Simulation summary

Within PBEsol, ScPd₅Al₄ in P4/mmm, no. 123 is found to have a formation enthalpy of -0.90 eV atom⁻¹.